Compound; Case; Method; Remark; Result
gas-phase dissociation HfCl(OMe) → HfCl + OCH3; -; ωB97M-V//ωB97X-D3(BJ); "not checked against measurements; the spin-orbit correction may lower a closed shell slightly too much"; bond strength (BDE, 0 K) 5.32 eV
bare RuAl(110) surface; "surface Ru atom (bonded to H, 6 Al and 4 Ru; level with the adsorbate-free surface's top heavy atom; one of 2 alike) beside reacted Ru(EtCp)2 (split into C14H17Ru (on Al and Ru) and H (on Ru)), surface coverage 1.00 nm⁻²"; RPBE ΔSCF on r²SCAN+rVV10 geometries; "its lab check passed, but had no case like this; its calibration, in a metal, may not carry over; other products may be lower"; Ru 3d5/2 XPS peak position on a Fermi-referenced binding-energy scale calibrated with one measured line 278.64 eV
N(CH₃)₂* + NH₃* → HN(CH₃)₂* + NH₂* step on the (100) surface of HfN with mixed Hf/N termination; -; harmonic transition-state theory on rev-vdW-DF2; "this method missed its lab check on barriers; the program warned about an electronic state; a lower minimum lies just before the saddle"; "log₁₀(k1/s⁻¹), forward step, per site with θ = 1 for each adsorbed reactant, T = 200 °C 10.0; log₁₀(k1/s⁻¹), forward step, per site with θ = 1 for each adsorbed reactant, T = 300 °C 10.2; log₁₀(k1/s⁻¹), forward step, per site with θ = 1 for each adsorbed reactant, T = 400 °C 10.3"
amorphous carbon-doped silicon oxide (SiCOH) with a methyl/Si molar ratio of one third (represented by Si₃₀C₁₀O₅₅H₃₀); reaction Si-CH3 + H2 → Si-H + CH4 of one molecule with one Si-CH3 bond, single site chosen for a low-energy transition state: bond length 1.83 Å, Si under attack with 3 O and 1 C neighbors, departing C with 3 H and 1 Si neighbors and angles to the bond of 107°, 112° and 113°; r²SCAN+rVV10; "this method missed its lab check on reaction energies; the glass is a bond-switching model"; reaction energy ΔE (from the isolated molecule and bare glass, byproduct released as gas, negative if favorable) -0.06 eV